| formula | symmetry | method | modulus of rigidity [GPa] | E-modulus [GPa] |
|---|---|---|---|---|
| Ta4ScC4 | P-3m1, trigonal | DFT-r2SCAN | 177 | 437 |
| AuNa2Sb | Cmcm, orthorhombic | r2SCAN+rVV10 | 16 | 41 |